InAlO3 (space group P63/mmc) by r2SCAN+rVV10 -> formation energy per atom -2.61 eV atom⁻¹
Rh2Si (space group Pnma) by DFT (r2SCAN) -> formation energy per atom -0.75 eV atom⁻¹
Y7InCr8Te8O48 (space group P-1) by r2SCANh -> formation energy per atom -2.30 eV atom⁻¹
O₃TmV (space group Pnma) by DFT (r2SCAN) -> formation energy per atom -3.36 eV atom⁻¹
AsMgNa (space group P4/nmm) by DFT (r2SCAN) -> formation energy per atom -0.80 eV atom⁻¹
Ti4SiN2 (space group Cmcm) by DFT (r2SCAN) -> formation energy per atom -1.43 eV atom⁻¹
LiNb₃O₁₀Sr₂ (space group I-4m2) by DFT (r2SCAN) -> formation energy per atom -3.04 eV atom⁻¹
Hg2Sb2O7 (space group Fd-3m) by DFT-PBEsol -> formation energy per atom -1.08 eV atom⁻¹